{"compound": "Au4Si", "system": "(110) slab, ≈8 Å thick, Au → Cd substitution at the outermost Au sites", "method": "DFT (LDA)", "work function [eV]": 4.1}